First-principles data

According to SevenNet-l3i5 (machine-learned potential), Mo2Ru3Ni (P-6m2, No. 187) has an E_f of 0.11 eV per atom.

According to PET-OMAD-S (machine-learned potential), Sr2MgH6 (P-3m1, No. 164) has an E_f of -0.50 eV per atom.

At the r2SCAN meta-GGA level, TiTaNb (P3m1, No. 156) shows an E_f of 0.03 eV per atom.

At the r²SCAN+SOC level, SrMgPtGe2 (I-4m2, No. 119) shows an E_f of -0.69 eV per atom.

According to r2SCAN meta-GGA, NbRe3 (P42/mmc) has an E_f of -0.05 eV per atom.

According to HSE06 hybrid DFT, CuAgCdSnSTe3 (P1, No. 1) has an E_f of -0.36 eV per atom.

At the r2SCAN meta-GGA level, CsRbK2ZnP2 (R3m, No. 160) shows an E_f of -0.51 eV per atom.

According to DFT (PBEsol), Rh2CuAl (P4/mmm) has an E_f of -0.52 eV per atom.

At the rSCAN level, BaScZn2Ge2 (P-3m1, No. 164) (remark: doubtful: it includes the strain energy of another functional's geometry) shows an E_f of -0.56 eV per atom.

At the DFT-LDA level, RbBrF2 (P63/mmc, No. 194) (remark: doubtful: it includes the strain energy of another functional's geometry) shows an E_f of -2.01 eV per atom.

According to DFT (PBEsol), Mo3Cu (Immm, No. 71) has an E_f of 0.26 eV per atom.

According to r2SCAN meta-GGA, RhTaO4 (I41md, No. 109) has an E_f of -2.18 eV per atom.

According to SevenNet-l3i5 (machine-learned potential), Cu2Co (P-3m1, No. 164) has an E_f of 0.16 eV per atom.

According to PET-OMAD-S+D3(BJ) (machine-learned potential), LiRbNa2S2 (P4mm) has an E_f of -1.09 eV per atom.

According to WC, Ti3MnFe2 (P4/mmm, No. 123) (remark: doubtful: it includes the strain energy of another functional's geometry) has an E_f of -0.42 eV per atom.

At the PBEsol+D3(BJ) level, In3Ga2P3Bi2 (R3m, No. 160) (remark: doubtful: it includes the strain energy of another functional's geometry) shows an E_f of 0.00 eV per atom.

According to GAM, NbWMo3 (Cmcm, No. 63) has an E_f of -0.08 eV per atom.

According to MACE-MPA-0 (machine-learned potential), Sc3GaC (P63/mmc, No. 194) has an E_f of -0.57 eV per atom.

According to r2SCAN meta-GGA, CdTlAsSe (R3m, No. 160) has an E_f of -0.32 eV per atom.

At the r2SCAN meta-GGA level, Zn3SSeTe (Cm, No. 8) shows an E_f of -0.77 eV per atom.

According to r2SCAN meta-GGA, W2SSe3 (P-3m1) (remark: doubtful: it includes the strain energy of another functional's geometry) has an E_f of -0.40 eV per atom.

According to r2SCAN meta-GGA, CaGeN (P4/nmm, No. 129) has an E_f of -0.78 eV per atom.

At the DFT (PBEsol) level, LuScCu2O2S2 (P4mm, No. 99) shows an E_f of -2.00 eV per atom.

According to r2SCAN meta-GGA, C3Ge2Si (Imm2, No. 44) has an E_f of 0.47 eV per atom.

At the vdW-DF-C09 level, Nb3CN2 (I4/mmm, No. 139) (remark: doubtful: it includes the strain energy of another functional's geometry) shows an E_f of -1.21 eV per atom.

According to DFT (PBEsol), Ag5Si (P-62m, No. 189) has an E_f of 0.08 eV per atom.

According to RPA@r²SCAN, Ni2AlGa (P4/mmm) has an E_f of -0.49 eV per atom.

At the r2SCAN meta-GGA level, MoCoRh5Ge (Pmmm, No. 47) shows an E_f of -0.19 eV per atom.

According to DFT (PBEsol), RhCu2In (P4/mmm, No. 123) has an E_f of -0.16 eV per atom.

At the r²SCAN+rVV10 level, HfPtPdZn (I-4m2, No. 119) shows an E_f of -0.86 eV per atom.

At the MS-PBEl level, ScSe (scandium monoselenide) (P-6m2, No. 187) shows an E_f of -1.53 eV per atom.

At the vdW-DF3-opt1 level, Mo2S3Se (Pm, No. 6) shows an E_f of -0.98 eV per atom.